{"compound": "Ba2AuN", "space_group": "R-3m", "method": "PET-MAD-S 1.6 (machine-learned potential)", "remark": "without LO-TO splitting", "highest zone-center phonon frequency [cm-1]": 329}